Calculated properties

When the point defect Pd(C) in diamond (C) (net spin moment: 3 μB for charge -1, 2 μB for charge -2) is calculated with HISS (remark: such barriers missed their lab check, and real ones can be far lower), the electron capture barrier from Marcus theory (initial charge state -1) is 0.07 eV.

We ran DFT (PBEsol) on Ho-doped tetragonal (P42/nmc) Hf₀.₅Zr₀.₅O₂ with Ho on 18.8% of cation sites and compensating vacancies on 4.69% of O sites (0 GPa, Hf₁₃Zr₁₃Ho₆O₆₁ quasirandom supercell, single configuration) (remark: the same calculation in r2SCAN+rVV10 missed its lab check; the tetragonal cell is distorted, and is tetragonal only on average; nearer to cubic than to tetragonal) and found that its direction-averaged clamped-strain static permittivity is 31.2, its lowest principal static κ at fixed strain is 27.8, its intermediate principal value of the clamped static dielectric tensor is 28.3 and its ε_max^S (static, largest principal value) is 37.4.